Computed values

1. glassy InGaZnO4, O atom (bonded to 1 In and 2 Ga; 3.77 Å from the defect) at an O vacancy (charge +2; the missing O was bonded to 3 In and 1 Ga; nearest metals In at 2.1 Å, Ga at 2.3 Å, In at 2.5 Å, In at 3.0 Å and Ga at 3.3 Å): r²SCAN (remark: not checked against measurements; a learned potential made the glass; includes a lasting rearrangement of the glass; without the cell's charged background, about 0.2 eV higher per unit of positive charge; with the core hole its sign may differ) O 1s BE shift (initial state only) vs. mean O BE of the defect-free film 0.26 eV, O 1s BE shift (initial state only, same atom, defective minus pristine) 0.02 eV